crystal, case, method, remark, mean Bader charge of W [e], mean Bader charge of Hf [e], mean Bader charge of Zr [e], mean Bader charge of O [e]
tetragonal (P42/nmc) Hf0.5Zr0.5O2 with W on 12.5% of the cation sites and compensating vacancies on 6.25% of the cation sites, "stress-free, one quasi-random Zr14Hf12W4O64 cell", r²SCAN+rVV10, "the tetragonal cell is distorted, and is tetragonal only on average", 3.11, 2.74, 2.69, -1.30